Calculated properties

Compound	System	Method	Remark	Result
Ge + Cs system (two neutral atoms in free space)	lowest state found, head-on (180° c.m. scattering), c.m. energies	scalar-relativistic CCSD(T)	not checked against measurements	distance of closest approach at 1 eV 2.360 angstrom; distance of closest approach at 3 eV 2.122 angstrom; distance of closest approach at 10 eV 1.812 angstrom; distance of closest approach at 30 eV 1.512 angstrom; distance of closest approach at 100 eV 1.182 angstrom; distance of closest approach at 300 eV 0.913 angstrom
hydroxylated m-ZrO2(-111) with 4.5 bridging OH/nm²	reaction O-H* + SiMe3(NMe2) → O-SiMe3* + HNMe2 (SiMe3(NMe2) = (dimethylamino)trimethylsilane), 1.33 nm² slab cell, gas phase at 10 Pa	transition-state theory on HSE06-D3(BJ)//r2SCAN+rVV10	r2SCAN+rVV10 missed its lab check on sticking probabilities	log10 of the back-reaction rate constant in s⁻¹ at 250 °C -2.8; log10 of the reactive sticking coefficient at 250 °C -4.8
OH-terminated amorphous SiO2 (4.1 OH nm⁻²)	etch step (*O)SiF3 + CF4(g) → *OCF3 + SiF4(g) (CF4 breaking the last Si-O back bond; once the site has reacted with 2 HF), at the silicon atom originally bound to fluorine at 1.56, 1.57 and 1.57 Å and to oxygen at 1.60 Å, with the 1.60 Å bond being cleaved, 1.45 nm² slab model	HSE06-D3(BJ)//r2SCAN+rVV10 with a CCSD(T) cluster correction	not checked against measurements; one patch of a glass that a learned potential made; one site of one small amorphous model; the surface is metastable, as it has a lower form	adsorption energy E_ads before reaction (negative = exothermic) -0.19 eV; reaction energy from separated reactants to separated products 0.14 eV; ΔE (separated reactants → adsorbed products) -0.11 eV
free-standing (210) slab of antipolar orthorhombic (Pbca) Hf0.5Zr0.5O2 with 5 cation layers	Miller indices referred to a 10.0 × 5.2 × 5.1 Å cell, alternating Hf and Zr planes, clean surface	one-shot HSE06 on r2SCAN+rVV10 orbitals and geometries	not checked against measurements	surface energy σ (mean of both faces) 1.7 J/m²; energy above the bulk monoclinic (P21/c) polymorph 819.7 meV per cation; total energy of the corresponding bulk phase relative to the bulk m-phase (P21/c) 55.1 meV per cation